Calculated properties

We ran PBEsol on trigonal Hf2TiW3C2 in P3m1 and found that its theoretical band gap is 0.00 eV.
When monoclinic In2Al10AsP7Sb4 in Cm (using the Ga2Al10AsP7Sb4 cell parameters) is calculated with SCAN0, the theoretical band gap is 1.54 eV.